Calculated properties

Formula & Space group & System & Theory & Remark & Result \\
\hline
clean Ir(111) single-crystal surface & - & ordered monolayer of C6H6O (R-OH → RO* + ½ H2, R = phenyl), molecular coverage 3.93 nm⁻², 2 per periodic cell & r²SCAN+rVV10 on rev-vdW-DF2 geometries & not checked against measurements; a thicker slab probably binds a little more strongly; a ring has leant over, and binds through its carbons & ΔE$_{rxn}$ per molecule (vs uncoated surface + gas, negative if favourable) -1.13 eV \\
OH-terminated m-ZrO$_2$(-111) (4.5 bridging OH nm⁻²) & - & C atom (bonded to 2 H, C and Si) of intact adsorbed Si(nPr)Cl3, surface concentration Γ = 0.75 nm⁻² & HSE06 ΔSCF on r²SCAN+rVV10 geometries & its lab check passed, but had no case like this; partly dissociated, with a bond stretched by over 18%; at best metastable, as a reacted form is lower; a bond of the surface opens & BE(C 1s) relative to E$_{vac}$ of the surface prior to adsorption (single-line experimental calibration) 288.33 eV \\
zinc-blende SiC & - & copper-on-silicon substitution, 3C polytype, charge +1, spin 1, about C3v symmetry, nucleus: C with 3 Si at 1.89 Å and 1 Cu at 2.03 Å, 2.03 Å from the atom with the most spin & DD-PBE0 on HSE06 geometries & - & ¹³C Fermi contact term a 1.92 MHz; dipolar ¹³C hyperfine coupling constant T (A∥ = a$_{iso}$ + 2T) -1.37 MHz; integrated spin magnetization in the atom's Voronoi volume 0.020 electrons \\
OH-covered monoclinic HfO$_2$(-111) (2.3 terminal OH nm⁻², 2.3 bridging OH nm⁻²) & - & band of the O-H stretch of hydrogen-bonded OH bonded to two Hf (one mode per cell) at the reacting site after the step OH* + MeSO3H → O3SMe* + H2O, A$_{cell}$ = 1.3 nm² & PBEsol & such values missed their lab check in r2SCAN+rVV10; the product may have lower forms & harm. freq. 3517 1/cm \\
fluorinated (110) surface of rutile GeO$_2$ bearing 5.6 terminal and 5.6 bridging F atoms per nm², following uptake of 0.9 HF molecules per nm² & - & removal of one surface atom as GeF4(g), A = 1.07 nm² per surface cell & rev-vdW-DF2//r²SCAN+rVV10 & not checked against measurements; an upper bound; sensitive to the slab's thickness & lowest-energy removal cost among the sites examined, any ligands taken off the surface 2.27 eV \\
bare bixbyite In2O3(111) & - & surface In atom (bonded to 5 O, and to N of the adsorbate; 1.2 Å below the adsorbate-free surface's top heavy atom) beside intact adsorbed pyridine, coverage 0.56 per nm² & HSE06 ΔSCF on r²SCAN+rVV10 geometries & its calibration, in a metal, may not carry over & BE(In 3d5/2) relative to E$_{vac}$ of the surface prior to adsorption (single-line experimental calibration) 449.61 eV \\
La$_2$Si$_2$O$_7$ in non-crystalline form & - & reaction La-O + CH3OH → La-OCH3 + H-O of one molecule with one La-O bond, on average for 2 bonds taken as representative & rev-vdW-DF2 on r²SCAN+rVV10 geometries & barely checked against measurements; a learned potential made the glass; probably about 0.2 eV too low, to judge by coupled cluster on molecules; the search is unsure in glasses with a metal; the molecule may have easier ways to react & energy of the activated complex relative to the free gas and the bare glass 1.94 eV \\
α-quartz SiO$_2$ & - & boron-on-silicon substitution paired with a hafnium-on-silicon substitution, 0 charge state, S = 1/2, symmetry close to C1 & DD-PBE0 on HSE06 geometries & - & total spin-up minus spin-down population of the B atoms -0.02 electrons; total spin-up minus spin-down population of the Hf atoms 0.00 electrons; total spin-up minus spin-down population of the O atoms 1.02 electrons; total spin-up minus spin-down population of the Si atoms 0.00 electrons \\
In-Ga-Zn oxide (amorphous, 2:3:1 metal atomic ratio) & - & 11 non-hydroxyl O atoms (those within 4 Å of the defect) at interstitial H (charge -1; as a hydroxyl; nearest metals Ga at 2.3 Å, In at 2.7 Å, In at 2.8 Å, In at 3.1 Å and Ga at 3.2 Å) & r²SCAN & not checked against measurements; a learned potential made the glass; it may ionize in a larger cell; metals trap two of the electrons, and in HSE06 such forms are almost never as stable as charge +1; without the cell's charged background, about 0.2 eV higher per unit of positive charge & average initial-state O 1s core-level binding energy shift relative to the same atoms in the defect-free structure 0.05 eV \\
4-atom In nanocluster on the CH$_3$-capped Si(111) surface, one CH$_3$ per top Si atom & - & lowest-energy 3D or upright configuration & r²SCAN+rVV10 & - & minimum In–In distance within the cluster 2.87 Å; minimum distance to surface H atoms 3.20 Å; cluster net charge from Bader analysis 0.05 e; net spin magnetisation of the cluster by Hirshfeld partitioning 1.9 μB; adhesion energy from a single-point free-cluster reference at the supported geometry (positive if bound) 0.32 eV \\
amorphous In-Ga-Zn oxide (In:Ga:Zn = 2:1:2) & - & O atom (bonded to 1 In and 3 Zn; 3.74 Å from the defect) at an O vacancy (charge +2; the missing O was bonded to 1 In, 1 Ga and 1 Zn; nearest metals Ga at 1.9 Å, Zn at 2.0 Å, In at 2.6 Å, Ga at 3.3 Å and Ga at 3.3 Å) & HSE06 on r²SCAN geometries & such values missed their lab check; a learned potential made the glass; includes a lasting rearrangement of the glass & ¹⁷O quadrupolar coupling constant C_Q 2.12 MHz \\
gaseous SiCl3(NiPr2) & - & name: trichloro(diisopropylamino)silane & G0W0@ωB97X-D3(BJ)//ωB97X-D3(BJ) & - & vertical ionization energy from occupied level 1 (counted from the HOMO, degenerate levels as one) 9.1 eV; vertical ionization energy from occupied level 2 (counted from the HOMO, degenerate levels as one) 11.5 eV; vertical ionization energy from occupied level 3 (counted from the HOMO, degenerate levels as one) 11.5 eV; vertical ionization energy from occupied level 4 (counted from the HOMO, degenerate levels as one) 11.8 eV; vertical ionization energy from occupied level 5 (counted from the HOMO, degenerate levels as one) 11.9 eV; vertical ionization energy from occupied level 6 (counted from the HOMO, degenerate levels as one) 12.1 eV \\
uncovered (111) face of aluminum & - & band of the antisymmetric N-C stretch of CH3 bonded to N (mixed with the rock of CH3 bonded to N; the lower in wavenumber of 2 such; one mode per cell) at the reacting site after the step Hf(NMe2)4 → Hf(NMe2)3* + NMe2*, A$_{cell}$ = 1.1 nm² & rev-vdW-DF2 & not checked against measurements; the product may have lower forms & IR intensity per cell with the field normal to the surface 0.0 km/mol \\
Si-N bond scission by aqueous HF in SiF$_3$-NHSiH$_3$ (a model cluster for Si3N4) & - & plus 4 explicit H2O, etchant conc. 1 M, proceeding associatively & ωB97M-V/C-PCM//B3LYP-D4 & this method missed its lab check & complexation free energy at 25 °C (reactant complex minus separated reactants) 33.0 kJ mol⁻¹; free energy of TS1 (Si–F formation with H transfer) relative to the isolated reactants at 25 °C 38.1 kJ mol⁻¹; relative Gibbs energy of intermediate 1 (adduct, 25 °C, separated reactants = 0) 7.9 kJ mol⁻¹; free energy of the hydrogen-transfer transition state TS2 with respect to the isolated reactants at 25 °C 7.0 kJ mol⁻¹; Gibbs free energy of the second intermediate (adduct) relative to the separated reactants at 25 °C -12.3 kJ mol⁻¹; free energy of the Si–O bond-forming transition state TS3 relative to the isolated reactants at 25 °C 0.0 kJ mol⁻¹ \\
AlCl3* → AlCl2* + Cl* on RuAl(100), Al-terminated, 11.2 CO nm⁻² precoverage & - & slab area 1.07 × 10⁻¹⁴ cm² per cell & optB88-vdW//rev-vdW-DF2 & the same calculation in rev-vdW-DF2 missed its lab check on clean surfaces' barriers; it may split as it lands; the saddle has no imaginary mode on a rigid slab; the layer rearranges into a higher form than its reference, and a lower one may exist & E$_{TS}$ − E$_{IS}$, with the adsorbed reactant as initial state 1.91 eV \\
GaN, layered hexagonal, buckling suppressed by constraint, cation-site dopants Ca (16.7%) and Si (16.7%) & - & ε$_{xx}$ = ε$_{yy}$ = +2% referred to the wurtzite phase's (0001) plane, one SQS realization, Ga$_{32}$Ca$_8$Si$_8$N$_{48}$ & HSE06 on r²SCAN+rVV10 geometries & not checked against measurements & energy relative to the wurtzite film 438.8 meV per formula unit \\
reaction Cu(hfac)* + H* → Cu* + Hhfac* on Al/Cu-terminated η2-CuAl(001) (axes b < c < a) & - & Hhfac: hexafluoroacetylacetone (enol), hfac: hexafluoroacetylacetonate & rev-vdW-DF2 & this method missed its lab check; the saddle is only one stage's, and another may be higher; DFT didn't follow the whole path & barrier height from the separately adsorbed reactants 1.49 eV \\
cubic Mo-Al compound Mo$_3$Al & Pm-3n, no. 223 & beryllium-on-aluminum substitution, Δμ$_i$ ≤ 0 and vacancy E$_f$ ≥ 0 as the only bounds on the rich limits, no limits from other compounds & PBEsol on r²SCAN geometries & not checked against measurements & Be impurity formation energy in the Mo-rich limit, referenced to bulk Be -0.12 eV; Be impurity formation energy in the Al-rich limit, referenced to bulk Be 0.84 eV \\
additional C atom in a-Ti$_{47}$N$_{33}$O$_{20}$ & - & single cell, highest saddle of the easiest percolating path, neighbours N 1.38, Ti 1.97, Ti 1.98, Ti 2.02 Å, no ZPE & RPBE on rescaled r²SCAN geometries & not checked against measurements; an unconverged hop may be higher; for H in metallic glasses such barriers are mostly above the measured ones; a learned potential made the glass & solution energy plus diffusion barrier per atom, from diamond 2.97 eV \\
In-Ga-Zn oxide (amorphous, 3:1:1 metal atomic ratio) & - & Ga atom (bonded to 4 O; 3.16 Å from the defect) at an O vacancy (charge 0; the missing O was bonded to 2 In, 1 Ga and 1 Zn; nearest metals Ga at 1.4 Å, In at 2.0 Å, In at 2.2 Å, Zn at 2.6 Å and Ga at 3.2 Å) & LAK on r²SCAN geometries & such values missed their lab check; a learned potential made the glass; it may ionize in a larger cell & ⁷¹Ga quadrupolar coupling constant C_Q -12.4 MHz \\
amorphous In-Ga-Zn oxide (In:Ga:Zn = 1:1:2) & - & In atom (bonded to 6 O; 2.94 Å from the defect) at interstitial H (charge -1; as a hydroxyl; nearest metals Zn at 2.4 Å, Zn at 2.4 Å, Zn at 2.5 Å, Zn at 2.8 Å and In at 2.9 Å) & HSE06 on r²SCAN geometries & such values missed their lab check, which had only other elements; a learned potential made the glass; it may ionize in a larger cell; metals trap two of the electrons, and in HSE06 such forms are almost never as stable as charge +1; includes a lasting rearrangement of the glass & indium-115 quadrupolar coupling C_Q -266 MHz \\
one Ar atom on a free-standing graphene sheet bearing a Stone–Wales defect & - & - & transition-state theory on rev-vdW-DF2 on r²SCAN+rVV10 geometries & not checked against measurements; bonds of the sheet break open; rough, by a factor of ten or more; no tunnelling & log10 of the permeation rate per pore in s⁻¹ from the gas at 1 bar and 25 °C -225.7; log10 of the permeation rate per pore in s⁻¹ from the gas at 1 bar and 400 °C -96.9 \\
rhombohedral Bi$_2$Te$_3$ & R-3m, no. 166 & zirconium-on-bismuth substitution & r²SCAN+rVV10 & - & shortest Zr–Te bond length, q = +1 2.93 Å; Zr dopant offset from the lattice site at q = +1 0.19 Å \\
Ta at the W(001)/TiN(001) coincidence interface & - & on the highest-compression W site, 1 solute per 0.80 nm², 8:9 surface-cell ratio, 45° in-plane rotation, TiN under -0.2% and -0.2% strain & r²SCAN & not checked against measurements; an idealized interface, with no sites tried inside the TiN & impurity segregation energy with respect to the substitutional position in bulk W (negative = attractive) -0.11 eV \\
pristine β-Si$_3$N$_4$(0001) & - & C atom (bonded to 3 C) of intact adsorbed Ru(EtCp)2, surface concentration Γ = 0.67 nm⁻² & r²SCAN ΔSCF on r²SCAN+rVV10 geometries & its lab check passed, but had no case like this; the surface is metastable, as it has a lower form; partly dissociated, with a bond stretched by over 18%; less sure, as electrons probably drifted into a level that the hole pulls down & BE(C 1s) relative to E$_{vac}$ of the surface prior to adsorption (single-line experimental calibration) 290.15 eV \\
monoclinic Ga$_2$O$_3$ & - & iron-on-gallium substitution paired with a magnesium-on-gallium substitution, charge +1, spin 3/2, on the Ga site with 6 O at a mean 2.00 Å and the Ga site with 6 O at a mean 2.00 Å, about C1 symmetry, nucleus: O with 1 Fe at 1.91 Å and 3 Ga at 1.92 to 2.20 Å, 1.91 Å from the atom with the most spin & DD-PBE0 on HSE06 geometries & the ground state is unsure & isotropic ¹⁷O hyperfine constant A$_{iso}$ -2.21 MHz; anisotropic part b of the ¹⁷O hyperfine interaction (A∥ = a$_{iso}$ + 2b) 5.96 MHz; ¹⁷O quadrupole coupling constant -5.94 MHz; integrated spin magnetization in the atom's Voronoi volume -0.086 electrons \\
interstitial H near the interface of SiO2 on the polar faces of GaN & - & 1.8 Å into the amorphous SiO2 from interface 1, the Ga face, (0001), of GaN against SiO2, bonded to 1 O at charge +1, bonded to 1 Si at charge -1 & r²SCAN & one site in one model; one charge is only metastable; includes a wider rearrangement of the stack; the H stays a proton, with its electrons on the stack's own atoms; its depth differs with its charge; the same calculation in HSE06 missed its lab check & Fermi level position above the GaN VBM where the stable charge state changes between +1 and 0 2.71 eV \\
gallium zinc oxide (amorphous, 2 Ga per 1 Zn) & - & O atom (neighbours Ga at 1.86 Å (which has 5 O), Ga at 1.87 Å (4 O), Ga at 1.94 Å (4 O)), quenched sample no. 3, free of defects & r²SCAN ΔSCF & not checked against measurements; a learned potential made the glass & O 1s BE shift vs. mean O BE of the defect-free film 0.44 eV \\
orthorhombic Si$_2$N$_2$O & Cmc2$_1$, no. 36 & fluorine-on-oxygen substitution paired with a fluorine-on-oxygen substitution, charge -1, spin 1/2, about Cs symmetry, nucleus: F with 2 Si at 1.89 to 1.92 Å, part of the defect, 1.89 Å from the atom with the most spin & DD-PBE0 on HSE06 geometries & this charge is never the stable one & ¹⁹F isotropic hfc constant 466 MHz; ¹⁹F axial hyperfine parameter (A∥ − a$_{iso}$)/2 156 MHz; integrated spin magnetization in the atom's Voronoi volume 0.091 electrons \\
wurtzite-type AlN with boron substituted on 4.17% and gadolinium on 4.17% of the cation sites & - & zero stress, one Al$_{44}$B$_2$Gd$_2$N$_{48}$ SQS supercell, coherent switching path through the planar layered-hexagonal structure & r²SCAN+rVV10 & - & P$_s$ along c (ΔP/2) 134.3 μC/cm²; average anion displacement relative to the cations 1.179 Å; average effective charge carried by an anion during switching -2.97 e \\
the reaction N2H4* → NH2NH* + H* on Mo(321) precovered with 3.6 N(CH3)2 per nm² & - & 1.11 nm² cell & harmonic transition-state theory on RPBE//rev-vdW-DF2 & any barrier to entering the layer is left out & log10(reaction probability per collision from the gas) at 300 °C, site blocking by the layer ignored -8.9 \\
clean wurtzite ZnO(10-10) & - & ordered monolayer of the phosphonic acid C6H7O3P (R-PO(OH)2 → RPO3H* + H*, R = phenyl, H* on a surface anion) & optB88-vdW on rev-vdW-DF2 geometries & not checked against measurements; a small difference, which magnifies errors; at one density or more, protons moved, so the layer isn't quite the equation's product & reaction energy per additional molecule as coverage goes from 2.39 to 2.98 nm⁻² (negative if favourable) -3.6 eV; reaction energy per additional molecule as coverage goes from 2.98 to 3.98 nm⁻² (negative if favourable) -2.7 eV \\